compound & symmetry & method & K$_{0}$ [GPa] \\
\hline
BeZnSnPbBi4 & I-4 & PET-OMat-S (machine-learned potential) & 35 \\
AsInSeZn & R3m, No. 160 & GGA-PBEsol & 58 \\
CSnSr & P4/nmm, No. 129 & HSE12s & 48 \\
Al$_{4}$NP$_{3}$ & Amm2, No. 38 & PET-MAD-S 1.6 (machine-learned potential) & 95 \\